DFT results

According to r2SCAN, the (110) surface of KI [Pm-3m] (9.2 Å film) has an ionisation energy of 5.2 eV. In experiments on KI (Fm-3m), the ionisation energy is 7.3 eV (photoemission threshold).
At the WC level, a H_i^{0} center in beta-Ti3Au [Pm-3n] (32 atoms/cell) shows a density of states within about 0.4 eV of the Fermi energy of 1.058 states/eV per atom.
At the LDA level, YScAl2O6 [R3] shows an energy of mixing ΔE_mix (reference states: ScAlO3 and YAlO3, both in space group R32) of -23.19 meV atom⁻¹.
According to HSE03, ordered GeS0.5Te0.5 [Cm] has a theoretical Eg (direct) of 0.627 eV.
At the PBE level, GeCO4 [Cc] shows a theoretical band gap of 3.3 eV.
At the PBEsol level, LiCd [Fd-3m] shows a density of states within about 0.4 eV of the Fermi energy of 0.324 states/eV per atom.
According to PBEsol, BaPbS2 [R-3m] has a theoretical band gap of 1.7 eV.
At the PBEsol level, the α-Ga2O3 (0001) surface [R-3c] (4.5 Å thick) shows an EA of 3.8 eV. When Ga2O3 (C2/m) is measured, the electron affinity is 4 eV.
At the PBE level, WTiRu2O8 [Cmm2] shows a K0 of 240 GPa.
According to PBEsol, the β-Ga2Se3 (010) surface (11.7 Å thick) has an ionisation energy of 5.4 eV.
According to LDA, LaFe2Si2 [I4/mmm] has a density of states within about 0.2 eV of the Fermi energy of 0.689 states/eV per atom.
According to LDA, the Al2NP (11-20) surface [P3m1] (3.5 Å thick) has an ionisation energy of 5.8 eV.
According to HSE06@PBE, a thin (10-10)-oriented layer of GaN (≈8-Å-thick layer) has an EA of 3.7 eV.
At the MACE-MPA-0 (machine-learned potential) level, Cu3Al2 [C2/m] shows an average volume per atom of 13 Å³/atom.
At the PBE level, the BNbO4 (110) surface [I4_1/amd] (8.9 Å thick) shows an ionisation energy of 7.9 eV.
According to r2SCAN, a V_Na^{0} center (site 2 of 2) in Na2TaNbO6 [C2] (30 atoms/cell) has an average displacement of first-nearest-neighbor atoms away from the defect site of -0.032 Å and a largest displacement of a host atom of 0.436 Å.